{"compound": "Ru (0001), bare", "system": "bis(ethylcyclopentadienyl)ruthenium adsorbed on a full inhibitor layer of butylsilane (bound by SiH3(nBu) → SiC4H10* + H2; 6.3 per nm²), less one molecule per cell,, A = 1.57 nm² per cell", "method": "r2SCAN+rVV10", "remark": "not checked against measurements; the reference layer relaxed to a lower form", "E_ads of the molecule (negative = bound) [eV]": -0.64}
{"compound": "amorphous SiO2 with 4.1 OH per nm²", "system": "reaction O-H* + Ru(EtCp)2 → O-Ru(EtCp)* + EtCpH (Ru(EtCp)2 = bis(ethylcyclopentadienyl)ruthenium) at a full inhibitor layer of trimethoxy(phenyl)silane (bound by SiPh(OMe)3 + H* → SiC8H11O2* + CH4O; 2.1 per nm²), less one molecule per cell,, 1.45 nm² cell, gas at 10 Pa", "method": "transition-state theory on rev-vdW-DF2//r2SCAN+rVV10", "remark": "not checked against measurements; one patch of a glass that a learned potential made; the reference layer relaxed to a lower form; the slab has a lower form; with estimated vibrations", "log10 of the rate coefficient for desorption of the gaseous product in s⁻¹ at 250 °C": 3.0}
{"compound": "W (110), bare", "system": "reaction Mo(cht)(CO)3 → C10H7MoO3* + H* (by C-H scission; Mo(cht)(CO)3 = tricarbonyl(cycloheptatriene)molybdenum) at a full inhibitor layer of butanethiol (bound by BuSH → C4H9S* + ½ H2; 6.1 per nm²), surface cell area 1.48 nm², p = 10 Pa", "method": "transition-state theory on rev-vdW-DF2//r2SCAN+rVV10", "remark": "not checked against measurements; from a constrained structure, not a true saddle; the inhibitors move aside, over an unknown barrier; with estimated vibrations", "log10 of the reaction probability at 250 °C": -76.3}
{"compound": "amorphous HfO₂ with no terminating surface groups", "system": "reaction Ru(PhEt)(Et-chd) → Ru(PhEt)* + Et-chd (Ru(PhEt)(Et-chd) = (1-ethyl-1,4-cyclohexadiene)(ethylbenzene)ruthenium), surface cell area 1.19 nm², p = 10 Pa", "method": "transition-state theory on HSE06-D3(BJ)//r2SCAN+rVV10", "remark": "r2SCAN+rVV10 missed its lab check on sticking probabilities; a lower path may exist; crowded by its periodic images; one patch of a glass that a learned potential made", "Arrhenius E_a of the reaction from the adsorbed state at 250 °C [eV]": 1.46, "log10 of the forward rate constant from the adsorbed state (s⁻¹) at 250 °C": 1.1, "log10 of the rate constant of the reverse reaction in s⁻¹ at 250 °C": 1.0, "log10 of the reaction probability at 250 °C": -0.1}
{"compound": "Pt (111), bare", "system": "reaction Ru(dmpd)2 → C14H21Ru* + H* (by C-H scission; Ru(dmpd)2 = bis(2,4-dimethylpentadienyl)ruthenium), surface cell area 1.07 nm², p = 10 Pa", "method": "transition-state theory on optB88-vdW//r2SCAN+rVV10", "remark": "r2SCAN+rVV10 missed its lab check on sticking probabilities; a higher saddle may lie on the way; assumes that the H is carried off; its electronic state is in doubt; the adsorbed molecule has a nearly broken bond", "log10 of the net turnover frequency in s⁻¹ at 150 °C, neglecting competing reactions": 0.5, "log10 of the net turnover frequency in s⁻¹ at 250 °C, neglecting competing reactions": 3.0, "log10 of the net turnover frequency in s⁻¹ at 350 °C, neglecting competing reactions": 4.0, "log10 of the net turnover frequency in s⁻¹ at 450 °C, neglecting competing reactions": 4.1}
{"compound": "clean TiN (100) facet", "system": "reaction [C6H5O3P]H* + MoCl5 → [C6H5O3P]MoCl4* + HCl at a full inhibitor layer of phenylphosphonic acid (bound by PhPO3H2 → PC6H6O3* + ½ H2; 4.5 per nm²), surface cell area 1.78 nm², p = 10 Pa", "method": "transition-state theory on optB88-vdW//r2SCAN+rVV10", "remark": "not checked against measurements; each molecule is taken to wait as the bound ion; from a constrained structure, not a true saddle; the adsorbed precursor is ionized, so this holds only at about one per cell; with estimated vibrations", "log10 of the forward rate constant from the adsorbed state (s⁻¹) at 400 °C": -15.5}
{"compound": "OH-terminated wz-CoO(0001), 5.7 bridge-bonded OH per nm², a model for cobalt's native oxide", "system": "reaction HfCl4 → HfCl3* + Cl* at a full inhibitor layer of butylphosphonic acid (bound by BuPO3H2 → PC4H10O3* + H*; 2.8 per nm²), less one molecule per cell,, surface cell area 1.40 nm², p = 10 Pa", "method": "transition-state theory on optB88-vdW//r2SCAN+rVV10", "remark": "not checked against measurements; from a constrained structure, not a true saddle; in the adsorbed product the ligand only bridges to the surface; no saddle was found; the product can fall back, so it assumes a further step that takes 1 s; this method nearly closes the oxide's gap; with estimated vibrations", "log10 of the net turnover frequency in s⁻¹ at 150 °C, neglecting competing reactions": -1.2, "log10 of the net turnover frequency in s⁻¹ at 250 °C, neglecting competing reactions": -0.8, "log10 of the net turnover frequency in s⁻¹ at 350 °C, neglecting competing reactions": -0.4}
{"compound": "amorphous WO₃ slab with a surface OH density of 4.1 per nm², modeling the native oxide on tungsten", "system": "HfCl4 adsorbed on a full inhibitor layer of trimethoxy(propyl)silane (bound by Si(nPr)(OMe)3 + H* → SiC5H13O2* + CH4O; 2.0 per nm²), less one molecule per cell,, A = 1.46 nm² per cell", "method": "rev-vdW-DF2//r2SCAN+rVV10", "remark": "not checked against measurements; one patch of a glass that a learned potential made", "E_ads of the molecule (negative = bound) [eV]": -1.30}
{"compound": "bare Cu(110)", "system": "reaction C4H9S* → C4H8 + SH* at a full inhibitor layer of butanethiol (bound by BuSH → C4H9S* + ½ H2; 5.6 per nm²), 1.08 nm² cell", "method": "r2SCAN+rVV10", "remark": "a surface atom is also pulled from its site; other bonds change too", "length of the new H-S bond in the product [Å]": 1.35}
{"compound": "Mo (110), bare", "system": "reaction [C6H13S]* + Mo(CO)6 → [C6H13S]Mo(CO)5* + CO at a full inhibitor layer of hexanethiol (bound by HexSH → C6H13S* + ½ H2; 5.9 per nm²), surface cell area 1.54 nm², p = 10 Pa", "method": "transition-state theory on rev-vdW-DF2//r2SCAN+rVV10", "remark": "not checked against measurements; from a constrained structure, not a true saddle; the top may be a constrained point on the way into the layer; with estimated vibrations", "log10 of the forward rate constant from the adsorbed state (s⁻¹) at 250 °C": -48.3}
{"compound": "bare cubic TaN(100), distorted", "system": "reaction butanal → C4H7O* + H* (by C-H scission, with the H going to the surface's N), 1.54 nm² cell", "method": "r2SCAN+rVV10", "remark": "its electronic state is in doubt; the ideal slab's distortion is peculiar to this cell", "length of the new H-N bond in the product [Å]": 1.02}
{"compound": "amorphous MoO₃ with an OH density of 4.1 nm⁻², as a model of native Mo oxide", "system": "reaction O-H* + Hf(NMe2)4 → O-Hf(NMe2)3* + HNMe2 (Hf(NMe2)4 = tetrakis(dimethylamido)hafnium) at a full inhibitor layer of 3-hexyne (bound by hexyne + H* → C6H11*; 2.7 per nm²), less one molecule per cell,, A = 1.46 nm² per cell", "method": "rev-vdW-DF2//r2SCAN+rVV10", "remark": "not checked against measurements; a surface atom is drawn up, over an unknown barrier; one patch of a glass that a learned potential made", "energy of the adsorbed products relative to the separated reactants [eV]": -1.85, "reaction energy from the separated reactants to the separated products [eV]": -1.21}
{"compound": "amorphous Si3N4 with 4.3 NH2 and 4.3 NH per nm²", "system": "tetrakis(dimethylamido)hafnium adsorbed on a full inhibitor layer of benzoic acid (bound by PhCOOH + NH2* → C7H5O2* + NH3; 4.3 per nm²), less one molecule per cell,, 1.16 nm² cell", "method": "transition-state theory on ωB97M-V//r2SCAN+rVV10", "remark": "not checked against measurements; one patch of a glass that a learned potential made; the slab has a lower form; with estimated vibrations", "log10(k_des/s⁻¹) for molecular desorption at 150 °C": 10.6, "log10(k_des/s⁻¹) for molecular desorption at 250 °C": 12.3}
{"compound": "a-Al₂O₃ with 7.2 F/nm²", "system": "reaction MoCl5 → MoCl4* + Cl*, A = 1.11 nm² per cell", "method": "optB88-vdW//r2SCAN+rVV10", "remark": "r2SCAN+rVV10 missed its lab check on barriers; one patch of a glass that a learned potential made; the saddle may be that of another motion; the slab has a lower form", "apparent activation energy relative to the separated reactants [eV]": -0.21}
{"compound": "Si(100)-(2×1), with one OH and one H on each dimer, and every OH on the same side of the row", "system": "reaction Ru(dmbd)(CO)3 → Ru(dmbd)(CO)2* + CO (Ru(dmbd)(CO)3 = tricarbonyl(2,3-dimethylbutadiene)ruthenium), 1.18 nm² cell, gas at 10 Pa", "method": "transition-state theory on optB88-vdW//r2SCAN+rVV10", "remark": "r2SCAN+rVV10 missed its lab check on sticking probabilities; with estimated vibrations", "log10 of the net turnover frequency in s⁻¹ at 150 °C, neglecting competing reactions": -11.6, "log10 of the net turnover frequency in s⁻¹ at 250 °C, neglecting competing reactions": -9.6, "log10 of the net turnover frequency in s⁻¹ at 350 °C, neglecting competing reactions": -8.2, "log10 of the net turnover frequency in s⁻¹ at 450 °C, neglecting competing reactions": -7.2}
{"compound": "bare Cu(111) versus hydroxylated monoclinic HfO2(-111), with 2.3 terminal OH and 2.3 bridging OH per nm²", "system": "initial uptake of (cyclopentadienyl)tris(dimethylamido)hafnium with no inhibitor, P_prec = 10 Pa", "method": "transition-state theory on rev-vdW-DF2//r2SCAN+rVV10 (no better than guessing on published processes)", "remark": "this method missed its lab check on sticking probabilities; first steps on ideal surfaces, not a film's selectivity; this approach missed its lab check on selectivity; uptake on Cu(111) may be too high", "log10 of the uptake rate on Cu(111) over that on crystalline HfO2 (150 °C)": -1.6, "log10 of the uptake rate on Cu(111) over that on crystalline HfO2 (250 °C)": -2.4, "log10 of the uptake rate on Cu(111) over that on crystalline HfO2 (350 °C)": -2.1}